amorphous indium tin oxide (In:Sn = 5:1 in atomic ratio) with interstitial hydrogen, site-averaged | DFT-r2SCAN (remark: a learned potential made the glass; probably too shallow; leaves out levels buried in the valence band, so may be too shallow) | Kohn-Sham eigenvalue of the occupied H state minus E_CBM (q = -1) -0.69 eV
amorphous indium tungsten oxide (In:W = 14:1 in atomic ratio) with interstitial hydrogen, site-averaged | DFT-HSE06 (remark: a learned potential made the glass; probably too shallow; leaves out levels buried in the valence band, so may be too shallow) | Kohn-Sham eigenvalue of the occupied H state minus E_CBM (q = -1) -1.87 eV
amorphous indium tin oxide (In:Sn = 9:1 in atomic ratio) with interstitial hydrogen, site-averaged | HSE06 (relaxed in HSE06) (remark: a learned potential made the glass; probably too shallow; leaves out levels buried in the valence band, so may be too shallow) | Kohn-Sham eigenvalue of the occupied H state minus E_CBM (q = -1) -1.50 eV